Compound, Case, Method, Remark, E_seg vs. substitutional solute in bulk Ru (E_seg < 0: segregation favored) [eV]
Mn at the (11-24)[1-100] symmetric tilt grain boundary of hcp Ru, "energetically preferred interstitial position, 0.65 nm² of boundary area per solute atom", r2SCAN, this method missed its lab check, 0.34